First-principles data

We ran GGA-PBEsol on the band of the O-H stretch of hydrogen-bonded OH bonded to Si (the lower in wavenumber of 2 such; one mode per cell) at the reacting site before the step O-H* + SiMe3(OEt) → O-SiMe2(OEt)* + CH4 on amorphous SiO2 with 4.1 OH/nm² (cell area 1.5 nm²) (remark: such values missed their lab check in r2SCAN+rVV10; one small patch, and a learned potential made the glass) and found that its harmonic wavenumber is 3166 cm-1.